W-Cr compound W5Cr [Cmmm, orthorhombic] / DFT-r2SCAN / incompressibility: 309 GPa
palladium tin telluride (PdSnTe3) [C2/m, monoclinic] / r²SCAN+rVV10 / incompressibility: 25 GPa
magnesium rhodium gallium silicide (Mg2Rh4GaSi) [P4/mmm, tetragonal] / DFT-r2SCAN / incompressibility: 187 GPa
Mo2Se3S [P-6m2] / r²SCAN+rVV10 / incompressibility: 52 GPa
SrCaZn4 [Imm2] / DFT-r2SCAN / incompressibility: 44 GPa
Hf4CNS2 [P-3m1, trigonal] / DFT-r2SCAN / incompressibility: 186 GPa
Y6SbP3S2 [C2/m, monoclinic] / DFT-r2SCAN / incompressibility: 85 GPa
neptunium chloride (NpCl3) [P6_3/m, hexagonal] / r²SCAN+rVV10 / incompressibility: 41 GPa
tantalum chloride (TaCl4) [C2/m, monoclinic] / r²SCAN+rVV10 / incompressibility: 20 GPa
Y3MgPd2CuAl2 [Amm2, orthorhombic] / DFT-r2SCAN / incompressibility: 87 GPa
Sr2Ag2TeSeF2 [P4mm, tetragonal] / DFT-r2SCAN / incompressibility: 55 GPa
CuS3O9 [Cc, monoclinic] / DFT-r2SCAN / incompressibility: 36 GPa
Mg-Pt-In compound Mg2Pt3In [Cmmm, orthorhombic] / DFT-r2SCAN / incompressibility: 151 GPa
Zr2Ti2Zn [C2/c] / DFT-r2SCAN / incompressibility: 96 GPa
Sc-Mg-Cu compound Sc3Mg2Cu [P4/mmm, tetragonal] / DFT-r2SCAN / incompressibility: 58 GPa
cesium yttrium mercury selenide (CsYHgSe3) [Cmcm, orthorhombic] / r²SCAN+rVV10 / incompressibility: 28 GPa